Computed values

## gaseous MoOCl(NH2)⁺, doublet, cation of: amidochlorooxomolybdenum
ωB97X-D3(BJ) results
charge on the Mo atom from Hirshfeld population analysis (HPA): 1.04 e
charge on the O atom from Hirshfeld population analysis (HPA): -0.19 e
charge on the Cl atom from Hirshfeld population analysis (HPA): -0.01 e
stockholder (Hirshfeld) charge on the amido ligand: 0.16 e
unpaired spin population on molybdenum from Hirshfeld analysis: 0.97
unpaired spin population on oxygen from Hirshfeld analysis: -0.01

## gaseous Mo(C2H4)⁻, quartet, anion of: (ethylene)molybdenum
ωB97X-D3(BJ) results
remark: a ground state's spin is unsure
charge on the Mo atom from Hirshfeld population analysis (HPA): -0.42 e
sum of Hirshfeld atomic charges over the ethylene ligand: -0.57 e
unpaired spin population on molybdenum from Hirshfeld analysis: 2.97
Hirshfeld spin population on the ethylene ligand: 0.03

## gaseous Mo(OAc)2, name: bis(acetato)molybdenum
ωB97X-D3(BJ) results
charge on the Mo atom from Hirshfeld population analysis (HPA): 0.55 e
Hirshfeld charge on each acetato ligand: -0.27 e
unpaired spin population on molybdenum from Hirshfeld analysis: 3.69
Hirshfeld spin population on each acetato ligand: 0.15

## gaseous MoF2Cl2, name: dichlorodifluoromolybdenum
ωB97X-D3(BJ) results
charge on the Mo atom from Hirshfeld population analysis (HPA): 0.81 e
per-atom F Hirshfeld charge: -0.23 e
per-atom Cl Hirshfeld charge: -0.17 e
unpaired spin population on molybdenum from Hirshfeld analysis: 1.56
Hirshfeld atomic spin population of each F: 0.09
Hirshfeld atomic spin population of each Cl: 0.13